Relaxed structures from a DFT study of interstitial Li at the P core of the 90° Shockley partial in GaP (F-43m)

They can include metastable forms and reference structures, such as a clean host or a free molecule. Learned potentials proposed many of the starting structures, and made any amorphous part.

The defect in the dipole's cell (Ga288LiP288, charge +1), relaxed in r2SCAN:
577
Lattice="18.8726 -18.9398 0.0166 21.1277 18.9398 -0.0294 0 0 15.4207" pbc="T T T"
Ga 21.846 -15.366 0.011
P 21.749 -13.007 0.009
Ga 17.301 -12.221 0.01
Ga 23.942 -12.178 0.006
P 10.55 -9.879 0.016
P 17.271 -9.857 0.01
P 23.921 -9.832 0.008
Ga 19.501 -9.07 0.011
Ga 26.136 -9.054 0.002
P 19.532 -6.708 0.014
P 26.158 -6.706 0.013
Ga 8.264 -5.894 0.014
Ga 15.09 -5.913 0.007
Ga 21.76 -5.915 0.013
Ga 28.377 -5.946 0.03
P 21.865 -3.555 0.018
P 28.435 -3.592 0.034
P 8.178 -3.525 0.014
P 15.207 -3.548 0.008
Ga 3.664 -2.76 0.007
Ga 17.479 -2.765 0.012
Ga 24.091 -2.755 0.012
P 3.335 -0.399 0.049
P 17.794 -0.412 0.014
P 24.351 -0.401 0.021
Ga 1.076 0.407 0
Ga 20.031 0.406 0.005
P 27.044 2.713 0.011
P 34.088 2.707 0.003
P 20.323 2.759 0.007
P 13.793 2.895 0.002
Ga 16 3.612 0.004
Ga 22.571 3.559 0.008
Ga 36.309 3.563 -0.017
P 29.414 5.835 0.023
P 22.676 5.921 0.005
P 16.067 5.951 0.009
Ga 18.277 6.724 0.002
Ga 24.917 6.701 0.009
Ga 31.661 6.661 -0.008
P 11.667 9.069 -0.008
P 18.296 9.075 0
P 24.952 9.069 -0.001
Ga 13.879 9.828 0.023
Ga 20.506 9.868 -0.006
Ga 27.188 9.856 0.007
P 20.469 12.228 -0.016
P 27.164 12.229 -0.01
Ga 16.057 12.946 -0.01
Ga 22.683 13.018 -0.016
Ga 18.144 16.145 -0.02
Ga 7.583 0.422 0.062
Ga 29.366 3.431 0.077
P 13.856 12.171 0.054
Ga 30.657 -2.891 0.185
Ga 13.396 0.598 0.211
P 31.258 -0.6 0.698
Ga 11.119 0.608 1.339
P 33.325 -0.606 1.626
P 11.756 -3.441 1.805
P 10.544 2.849 1.838
P 16.337 -16.17 1.929
Ga 18.547 -15.364 1.935
P 18.43 -13.008 1.935
P 25.04 -12.971 1.921
Ga 13.905 -12.262 1.936
Ga 20.644 -12.215 1.936
P 13.902 -9.874 1.934
P 20.611 -9.857 1.936
P 27.217 -9.847 1.924
Ga 16.147 -9.076 1.94
Ga 22.824 -9.06 1.938
Ga 29.44 -9.126 1.935
Ga 9.433 -9.047 1.947
P 29.432 -6.798 1.942
P 16.185 -6.702 1.947
P 22.852 -6.705 1.938
P 9.445 -6.647 1.936
Ga 18.432 -5.92 1.944
Ga 25.07 -5.925 1.936
Ga 11.701 -5.836 1.881
P 25.153 -3.568 1.935
P 4.828 -3.535 1.943
Ga 33.755 -2.923 1.917
Ga 20.794 -2.754 1.946
Ga 27.37 -2.807 1.944
Ga 14.099 -2.718 1.915
P 27.627 -0.446 1.883
Ga 23.297 0.415 1.935
Ga 37.818 0.416 1.902
P 4.074 2.77 1.922
P 17.028 2.766 1.934
P 23.663 2.763 1.941
Ga 32.827 3.424 1.917
Ga 25.95 3.533 1.945
Ga 6.236 3.627 1.893
Ga 19.251 3.561 1.936
Ga 12.711 3.689 1.913
P 32.784 5.829 1.912
P 19.355 5.919 1.931
P 26.036 5.904 1.939
P 12.759 6.01 1.931
Ga 14.979 6.725 1.936
Ga 21.577 6.717 1.931
Ga 8.364 6.76 1.883
P 14.986 9.063 1.944
P 21.612 9.08 1.924
P 28.328 9.056 1.932
Ga 17.192 9.845 1.931
Ga 23.837 9.87 1.925
P 17.16 12.195 1.925
P 23.813 12.237 1.915
Ga 19.356 12.999 1.916
Ga 26.04 13.036 1.919
P 19.257 15.357 1.903
Ga 21.446 16.165 1.901
P 21.168 18.531 1.906
Ga 31.631 -6.049 2.025
P 18.547 -3.555 1.953
Ga 7.056 -2.704 1.977
P 14.576 -0.388 1.988
P 21.056 -0.396 1.953
Ga 4.444 0.419 1.973
Ga 16.796 0.413 1.954
P 30.473 2.641 2.042
Ga 28.299 6.66 1.955
P 31.589 -3.715 2.139
P 6.739 -0.341 2.095
Ga 29.811 0.349 2.308
P 11.306 -0.359 3.571
P 36.633 -0.413 3.742
Ga 34.329 0.382 3.668
P 12.806 -6.642 3.84
Ga 10.729 -2.669 3.782
Ga 1.102 0.412 3.848
Ga 26.584 0.373 3.79
P 34.057 2.732 3.814
P 13.739 2.782 3.827
P 7.286 2.893 3.841
Ga 36.303 3.55 3.815
Ga 9.476 3.686 3.785
P 9.464 6.015 3.806
Ga 31.669 6.666 3.848
P 20.466 12.215 3.844
P 27.216 12.284 3.841
Ga 22.677 13.007 3.842
P 22.568 15.368 3.831
Ga 18.137 16.169 3.813
P 19.657 -16.171 3.863
Ga 21.854 -15.363 3.866
P 15.068 -13.026 3.857
P 21.745 -13.011 3.864
Ga 17.299 -12.229 3.861
Ga 23.945 -12.214 3.861
P 10.553 -9.875 3.869
P 17.275 -9.864 3.863
P 23.907 -9.867 3.864
Ga 19.504 -9.074 3.864
Ga 26.114 -9.098 3.857
Ga 12.786 -9.039 3.855
P 26.113 -6.763 3.864
P 19.541 -6.711 3.866
Ga 28.335 -6.079 3.867
Ga 15.071 -5.885 3.872
Ga 21.768 -5.914 3.865
Ga 8.332 -5.797 3.87
P 28.318 -3.763 3.857
P 21.879 -3.554 3.867
P 34.855 -3.622 3.856
P 15.16 -3.51 3.884
P 8.351 -3.377 3.872
Ga 3.646 -2.771 3.863
Ga 24.108 -2.762 3.862
Ga 17.451 -2.748 3.878
P 3.335 -0.407 3.868
P 17.765 -0.394 3.924
P 24.36 -0.404 3.855
Ga 13.521 0.416 3.908
Ga 20.021 0.411 3.897
P 27.056 2.712 3.886
P 20.323 2.764 3.868
Ga 15.953 3.557 3.858
Ga 22.569 3.567 3.864
P 16.044 5.911 3.861
P 22.682 5.931 3.86
P 29.417 5.851 3.905
Ga 18.259 6.699 3.859
Ga 24.925 6.719 3.86
Ga 11.671 6.763 3.857
P 11.665 9.091 3.863
P 18.288 9.053 3.855
P 24.969 9.092 3.852
Ga 13.889 9.808 3.879
Ga 20.498 9.855 3.853
Ga 27.211 9.893 3.851
P 13.876 12.139 3.907
Ga 16.056 12.962 3.854
Ga 29.389 3.457 3.963
Ga 30.441 -2.924 4.066
Ga 7.705 0.595 4.066
P 29.863 -0.616 4.592
Ga 9.982 0.607 5.213
P 27.813 -0.598 5.548
P 33.462 -0.466 5.627
Ga 37.742 0.401 5.691
P 10.519 2.85 5.697
Ga 8.369 6.755 5.75
P 19.248 15.37 5.746
P 21.139 18.54 5.727
P 16.308 -16.178 5.775
Ga 18.529 -15.376 5.786
P 18.419 -13.016 5.791
P 25.041 -12.969 5.8
Ga 13.944 -12.22 5.786
Ga 20.636 -12.224 5.793
P 20.604 -9.864 5.794
P 13.923 -9.845 5.779
P 27.22 -9.846 5.786
Ga 16.164 -9.063 5.789
Ga 22.818 -9.068 5.79
Ga 29.436 -9.103 5.809
Ga 9.434 -9.044 5.796
P 29.43 -6.771 5.816
P 16.201 -6.696 5.787
P 22.844 -6.715 5.795
P 9.445 -6.646 5.797
Ga 31.642 -6.047 5.844
Ga 18.446 -5.915 5.793
Ga 25.062 -5.95 5.794
Ga 11.699 -5.836 5.785
P 4.811 -3.557 5.783
P 18.566 -3.552 5.793
P 25.13 -3.598 5.797
P 11.748 -3.437 5.787
Ga 27.346 -2.906 5.774
Ga 20.817 -2.752 5.797
Ga 33.741 -2.832 5.762
Ga 7.032 -2.725 5.784
Ga 14.067 -2.696 5.834
P 21.116 -0.398 5.804
Ga 4.328 0.425 5.809
Ga 16.665 0.413 5.849
Ga 23.358 0.417 5.796
P 4.071 2.78 5.78
P 17.009 2.761 5.794
P 23.664 2.769 5.793
Ga 25.935 3.548 5.785
Ga 32.922 3.534 5.782
Ga 6.244 3.629 5.794
Ga 12.722 3.609 5.755
Ga 19.243 3.555 5.793
P 19.35 5.916 5.79
P 26.034 5.916 5.789
P 32.841 5.904 5.769
P 12.748 5.953 5.774
Ga 14.966 6.701 5.789
Ga 21.575 6.711 5.787
Ga 28.287 6.699 5.803
P 14.985 9.039 5.799
P 21.61 9.074 5.782
P 28.323 9.081 5.784
Ga 17.19 9.832 5.78
Ga 23.837 9.86 5.781
P 17.163 12.182 5.771
P 23.808 12.225 5.77
Ga 19.353 13.007 5.766
Ga 26.033 13.018 5.766
Ga 21.44 16.175 5.753
P 31.613 -3.711 5.901
P 6.54 -0.392 5.86
P 14.364 -0.336 5.949
P 30.686 2.698 5.885
Ga 31.315 0.396 6.122
P 9.793 -0.383 7.43
Ga 34.542 0.354 7.538
Ga 10.408 -2.694 7.633
P 36.759 -0.423 7.647
Ga 26.837 0.382 7.647
Ga 9.485 3.655 7.641
P 19.647 -16.173 7.716
Ga 21.846 -15.365 7.723
P 15.072 -13.017 7.716
P 21.749 -13.006 7.72
Ga 17.302 -12.221 7.721
Ga 23.942 -12.177 7.717
P 10.556 -9.864 7.725
P 17.275 -9.855 7.721
P 23.921 -9.83 7.719
Ga 12.798 -9.059 7.711
Ga 19.505 -9.066 7.722
Ga 26.136 -9.054 7.713
P 12.835 -6.678 7.694
P 19.542 -6.702 7.724
P 26.159 -6.704 7.724
Ga 8.265 -5.893 7.726
Ga 15.094 -5.909 7.718
Ga 21.773 -5.909 7.726
Ga 28.379 -5.947 7.741
P 28.438 -3.585 7.737
P 34.848 -3.646 7.677
P 8.179 -3.525 7.727
P 15.212 -3.544 7.719
P 21.892 -3.545 7.726
Ga 3.664 -2.76 7.719
Ga 17.484 -2.761 7.725
Ga 24.13 -2.752 7.728
P 17.801 -0.408 7.726
P 24.522 -0.403 7.658
Ga 1.072 0.407 7.71
Ga 20.043 0.408 7.718
P 27.105 2.733 7.68
P 34.083 2.703 7.688
P 7.33 2.792 7.703
P 20.326 2.761 7.721
P 13.788 2.897 7.714
Ga 15.997 3.614 7.718
Ga 22.575 3.562 7.723
Ga 36.304 3.557 7.688
P 22.678 5.923 7.718
P 29.425 5.874 7.719
P 9.458 5.988 7.673
P 16.064 5.953 7.722
Ga 11.669 6.735 7.701
Ga 18.274 6.727 7.716
Ga 24.922 6.696 7.722
Ga 31.675 6.682 7.698
P 11.664 9.068 7.712
P 18.294 9.077 7.714
P 24.954 9.066 7.713
Ga 13.884 9.804 7.725
Ga 20.505 9.871 7.707
Ga 27.188 9.859 7.714
P 13.867 12.137 7.745
P 20.469 12.231 7.697
P 27.165 12.232 7.702
Ga 16.055 12.948 7.69
Ga 22.682 13.02 7.696
P 22.578 15.382 7.683
Ga 18.135 16.149 7.675
P 3.334 -0.399 7.759
Ga 7.585 0.424 7.78
Ga 29.411 3.489 7.751
Ga 30.672 -2.914 7.886
Ga 13.394 0.601 7.92
P 31.293 -0.612 8.292
Ga 11.11 0.609 9.068
P 33.333 -0.607 9.302
P 11.758 -3.441 9.517
P 16.326 -16.175 9.635
Ga 18.539 -15.367 9.645
P 18.428 -13.01 9.646
P 25.039 -12.968 9.632
Ga 13.911 -12.259 9.645
Ga 20.642 -12.214 9.647
P 13.907 -9.871 9.643
P 20.614 -9.855 9.647
P 27.215 -9.842 9.638
Ga 22.828 -9.055 9.65
P 9.446 -6.645 9.649
Ga 11.703 -5.836 9.592
Ga 33.752 -2.926 9.612
Ga 14.1 -2.718 9.625
P 21.122 -0.395 9.634
Ga 23.397 0.403 9.598
Ga 37.774 0.407 9.593
P 4.073 2.771 9.634
P 17.027 2.769 9.646
P 23.695 2.756 9.639
P 10.542 2.851 9.553
Ga 32.832 3.427 9.61
Ga 25.99 3.5 9.646
Ga 6.234 3.63 9.607
Ga 19.252 3.564 9.647
Ga 12.71 3.69 9.628
P 32.794 5.834 9.615
P 19.354 5.922 9.643
P 26.052 5.882 9.644
P 12.758 6.01 9.645
Ga 21.577 6.718 9.643
Ga 8.362 6.765 9.596
P 21.611 9.08 9.636
P 28.329 9.065 9.641
Ga 17.188 9.852 9.641
Ga 23.838 9.87 9.636
P 17.152 12.203 9.633
P 23.812 12.237 9.627
Ga 19.349 13.006 9.624
Ga 26.039 13.036 9.631
P 19.244 15.363 9.607
Ga 21.434 16.168 9.607
P 21.139 18.532 9.603
Ga 16.151 -9.073 9.651
Ga 29.431 -9.109 9.653
Ga 9.437 -9.044 9.658
P 29.425 -6.779 9.665
P 16.191 -6.699 9.657
P 22.862 -6.699 9.651
Ga 31.643 -6.089 9.707
Ga 18.439 -5.916 9.654
Ga 25.082 -5.913 9.653
P 18.562 -3.55 9.66
P 25.183 -3.554 9.655
P 4.827 -3.535 9.656
Ga 20.815 -2.75 9.652
Ga 27.41 -2.789 9.675
Ga 7.055 -2.703 9.689
P 14.574 -0.387 9.696
P 27.705 -0.43 9.651
Ga 4.441 0.419 9.685
Ga 16.795 0.416 9.661
P 30.484 2.68 9.704
Ga 14.978 6.727 9.651
Ga 28.301 6.674 9.652
P 14.984 9.065 9.66
P 31.617 -3.782 9.801
P 6.736 -0.34 9.809
Ga 29.923 0.358 9.892
P 11.314 -0.363 11.287
Ga 34.282 0.349 11.386
P 12.808 -6.642 11.55
Ga 10.73 -2.67 11.494
P 36.624 -0.412 11.459
Ga 1.082 0.41 11.549
P 34.038 2.709 11.517
P 13.74 2.781 11.539
Ga 36.287 3.533 11.525
Ga 9.473 3.69 11.5
P 9.464 6.018 11.517
P 22.56 15.371 11.539
Ga 18.131 16.176 11.524
P 19.652 -16.171 11.572
Ga 21.85 -15.361 11.576
P 15.062 -13.037 11.568
P 21.748 -13.007 11.575
Ga 17.294 -12.235 11.572
Ga 23.948 -12.203 11.572
P 10.559 -9.874 11.581
P 17.273 -9.868 11.573
P 23.917 -9.853 11.575
Ga 19.503 -9.075 11.575
Ga 26.125 -9.068 11.569
Ga 12.791 -9.038 11.565
P 19.542 -6.713 11.576
P 26.139 -6.726 11.581
Ga 28.354 -5.981 11.591
Ga 15.074 -5.884 11.58
Ga 21.77 -5.914 11.578
Ga 8.332 -5.797 11.582
P 21.886 -3.555 11.578
P 28.383 -3.649 11.608
P 34.846 -3.612 11.568
P 15.164 -3.508 11.591
P 8.35 -3.377 11.584
Ga 3.639 -2.77 11.572
Ga 24.119 -2.768 11.587
Ga 17.456 -2.747 11.581
P 3.319 -0.407 11.572
P 17.781 -0.394 11.618
P 24.363 -0.412 11.561
Ga 26.605 0.301 11.634
Ga 13.525 0.416 11.621
Ga 20.047 0.407 11.577
P 27.087 2.692 11.611
P 20.334 2.761 11.569
P 7.285 2.895 11.552
Ga 29.415 3.533 11.626
Ga 15.952 3.561 11.571
Ga 22.586 3.555 11.567
P 16.043 5.915 11.576
P 22.689 5.922 11.564
P 29.425 5.892 11.614
Ga 18.258 6.702 11.57
Ga 24.932 6.707 11.564
Ga 31.69 6.669 11.557
Ga 11.67 6.769 11.569
P 11.664 9.098 11.573
P 18.284 9.058 11.565
P 24.972 9.084 11.558
Ga 13.888 9.819 11.596
Ga 20.495 9.858 11.563
Ga 27.212 9.889 11.565
P 13.87 12.148 11.623
P 20.459 12.218 11.553
P 27.216 12.281 11.553
Ga 16.049 12.973 11.564
Ga 22.671 13.009 11.551
Ga 30.557 -2.856 11.702
P 30.948 -0.591 11.722
Ga 7.708 0.596 11.781
Li 29.179 0.937 12.54
Ga 9.976 0.605 12.916
Ga 37.741 0.395 13.404
P 10.52 2.847 13.406
P 21.139 18.541 13.441
P 16.301 -16.182 13.488
Ga 18.523 -15.379 13.496
P 18.418 -13.018 13.502
P 25.042 -12.966 13.509
Ga 13.936 -12.235 13.497
Ga 20.635 -12.224 13.503
P 13.917 -9.856 13.49
P 20.605 -9.864 13.504
P 27.223 -9.838 13.495
Ga 16.158 -9.07 13.498
Ga 22.818 -9.065 13.501
Ga 29.437 -9.084 13.515
Ga 9.435 -9.049 13.509
P 16.196 -6.702 13.496
P 22.846 -6.712 13.508
P 29.435 -6.75 13.523
P 9.445 -6.649 13.508
Ga 18.441 -5.919 13.501
Ga 25.062 -5.932 13.509
Ga 11.699 -5.838 13.496
P 4.808 -3.558 13.491
P 18.559 -3.556 13.5
P 25.147 -3.588 13.522
P 11.749 -3.439 13.497
Ga 20.808 -2.757 13.502
Ga 27.352 -2.797 13.524
Ga 33.76 -2.827 13.499
Ga 7.028 -2.722 13.493
Ga 14.07 -2.695 13.542
P 27.685 -0.517 13.543
P 33.605 -0.458 13.459
P 21.095 -0.402 13.504
Ga 4.319 0.422 13.514
Ga 16.674 0.41 13.549
Ga 23.332 0.411 13.501
P 4.07 2.78 13.489
P 17.014 2.759 13.5
P 23.669 2.762 13.501
Ga 25.946 3.542 13.51
Ga 32.928 3.496 13.491
Ga 6.242 3.632 13.503
Ga 12.723 3.607 13.466
Ga 19.247 3.551 13.495
P 19.352 5.913 13.495
P 26.033 5.911 13.5
P 32.832 5.876 13.486
P 12.75 5.952 13.482
Ga 14.964 6.709 13.504
Ga 21.578 6.707 13.492
Ga 28.283 6.69 13.533
Ga 8.37 6.763 13.459
P 14.98 9.051 13.518
P 21.61 9.07 13.488
P 28.324 9.074 13.5
Ga 17.187 9.838 13.491
Ga 23.836 9.857 13.486
P 17.157 12.187 13.482
P 23.806 12.224 13.476
Ga 19.348 13.01 13.477
Ga 26.031 13.018 13.476
P 19.241 15.372 13.459
Ga 21.434 16.175 13.464
Ga 31.642 -6.009 13.563
P 31.618 -3.674 13.617
P 6.528 -0.391 13.566
P 30.664 2.669 13.615
P 14.373 -0.337 13.658
Ga 31.406 0.318 13.834
P 9.789 -0.382 15.129
Ga 10.406 -2.692 15.34
Ga 34.623 0.378 15.342
Ga 9.486 3.655 15.348
P 19.647 -16.173 15.425
P 15.071 -13.015 15.429
Ga 12.791 -9.068 15.421
P 12.831 -6.685 15.404
P 34.855 -3.652 15.41
P 36.814 -0.424 15.396
Ga 26.6 0.366 15.357
P 7.33 2.792 15.409
P 9.46 5.988 15.379
Ga 11.671 6.736 15.406
P 22.578 15.381 15.392
